First-principles data

Task: estimate the r2SCAN+rVV10 result for NaTlInCl6 (space group P-31c, No. 163).
Answer: field gradient Vzz (In) -0.052 ×10²¹ V/m², field gradient's asymmetry (In) 0.00, quadrupole coupling size (In) 0.962 MHz, highest NQR line (In) 0.160 MHz, field gradient Vzz (Cl) -11.3 ×10²¹ V/m² and field gradient's asymmetry (Cl) 0.60

Q: What does r2SCAN+U give for Na2Li2NiF6 (space group P-31m, No. 162)?
A: The field gradient Vzz (F) is 5.05 ×10²¹ V/m² and the field gradient's asymmetry (F) is 0.18.

Q: What does DFT-r2SCAN give for Mn2AgZn9 (space group P4/mmm)?
A: The field gradient Vzz (Mn) is 0.75 ×10²¹ V/m², the field gradient's asymmetry (Mn) is 0.00, the quadrupole coupling size (Mn) is 5.99 MHz, the highest NQR line (Mn) is 1.80 MHz, the field gradient Vzz (Ag) is -1.52 ×10²¹ V/m² and the field gradient's asymmetry (Ag) is 0.00.

Task: estimate the DFT-r2SCAN result for Mn4ZnC2As (space group P-6m2).
Answer: field gradient Vzz (Zn) -6.83 ×10²¹ V/m², field gradient's asymmetry (Zn) 0.00, quadrupole coupling size (Zn) 20.2 MHz, highest NQR line (Zn) 6.05 MHz, field gradient Vzz (C) 0.53 ×10²¹ V/m² and field gradient's asymmetry (C) 0.00

Task: estimate the DFT-r2SCAN result for Ti2Rh3Ge (space group Cmmm, No. 65).
Answer: field gradient Vzz (Ti) -2.64 ×10²¹ V/m², field gradient's asymmetry (Ti) 0.27, quadrupole coupling size (Ti) 15.8 MHz, highest NQR line (Ti) 3.36 MHz, field gradient Vzz (Ge) 3.78 ×10²¹ V/m² and field gradient's asymmetry (Ge) 0.39

Q: What does r2SCAN+rVV10 give for InGaBi (space group I4mm, No. 107)?
A: The field gradient Vzz (In) is 0.52 ×10²¹ V/m², the field gradient's asymmetry (In) is 0.00, the quadrupole coupling size (In) is 9.63 MHz, the highest NQR line (In) is 1.60 MHz, the field gradient Vzz (Ga) is -1.12 ×10²¹ V/m² and the field gradient's asymmetry (Ga) is 0.00.

Q: What does DFT-r2SCAN give for YPd2Al2 (space group P4/nmm, No. 129)?
A: The field gradient Vzz (Y) is 3.07 ×10²¹ V/m² and the field gradient's asymmetry (Y) is 0.00.

Task: estimate the DFT-r2SCAN result for Ti4Nb2C3P3 (space group C2/c).
Answer: field gradient Vzz (Nb) -0.61 ×10²¹ V/m², field gradient's asymmetry (Nb) 0.70, quadrupole coupling size (Nb) 4.73 MHz and highest NQR line (Nb) 0.756 MHz